First-principles data

According to r2SCAN+rVV10, Rb$_2$YNpTe$_4$ (No. 10) has an electrons per atom (filled shells, Rb 4p) of 6.0, a band centre from the valence band top (filled shells, Rb 4p) of -11.58 eV, an electrons per atom (filled shells, Y 4d) of 1.8, an electrons per atom (filled shells, Np 6d) of 1.9, an electrons per atom (filled shells, Np 5f) of 4.2 and a band centre from the valence band top (filled shells, Np 5f) of -0.49 eV. At the DFT (r2SCAN) level, LiIrAg$_2$H$_6$ (No. 164) shows a calculated least direct gap with spin-orbit coupling of 2.71 eV. At the DFT (r2SCAN) level, ordered CaIn$_{2.5}$Ga$_{0.5}$ (No. 139) shows an interband ε2 (3 eV) of 4.3 and an interband ε2 (5 eV) of 4.9. According to DFT (r2SCAN), HfTaMo (No. 107) has a plasma frequency of 5.18 eV, a rms Fermi velocity of 3.89 ×10⁵ m/s, a resistivity times mean free path of 7.93 ×10⁻¹⁶ Ω m², a lowest plasma frequency of 3.68 eV, a highest plasma frequency of 5.78 eV and a resistivity times mean free path along best axis of 6.34 ×10⁻¹⁶ Ω m². According to DFT (r2SCAN), Sr$_4$HfO$_6$ (No. 167) has a nearest neighbours (Hf–O) of 2.10 Å and a nearest neighbours (Sr–O) of 2.48 Å. At the DFT (r2SCAN) level, SrCa$_3$Cu (No. 11) shows an elastic constant (C11) of 23.9 GPa, an elastic constant (C12) of 11.9 GPa, an elastic constant (C13) of 15.3 GPa, an elastic constant (C22) of 27.2 GPa, an elastic constant (C23) of 11.7 GPa and an elastic constant (C33) of 18.7 GPa. At the r2SCAN+rVV10 level, C$_2$H$_4$LiO$_5$P (No. 14) shows a nearest neighbours (H–O) of 1.01 Å, a nearest neighbours (H–C) of 1.09 Å, a nearest neighbours (C–O) of 1.22 Å, a nearest neighbours (P–O) of 1.51 Å and a nearest neighbours (Li–O) of 1.90 Å. According to r2SCAN+U shifted to the HSE06 gap, BaCdCoF$_6$ (No. 163) has a refractive index at long wavelengths of 1.49, an electronic permittivity of 2.23, a refractive index at 589 nm of 1.50, a birefringence at long wavelengths of 0.013, a birefringence at 589 nm of 0.014 and a Abbe number of 69. At the DFT (r2SCAN) level, TaRh6Be5 (Immm) shows a field gradient Vzz (Ta) of -1.27 ×10²¹ V/m², a field gradient's asymmetry (Ta) of 0.92, a quadrupole coupling size (Ta) of 97.0 MHz and a highest NQR line (Ta) of 18.9 MHz. According to r2SCAN+rVV10, C$_5$H$_5$BClNO$_2$ (No. 14) has a nearest neighbours (H–O) of 0.98 Å, a nearest neighbours (C–H) of 1.08 Å, a nearest neighbours (C–N) of 1.32 Å, a nearest neighbours (B–O) of 1.36 Å, a nearest neighbours (C–C) of 1.39 Å and a nearest neighbours (C–Cl) of 1.74 Å. According to DFT (r2SCAN), Ti$_8$PdZn$_3$ (No. 123) has a width of hyperbolic range of 0.00 eV and a mean interband ε2 from 800 to 2500 nm of 30. At the r2SCAN+U level, MnCrF$_5$ (No. 15) shows an electron mass (along c) of 0.77 m_e.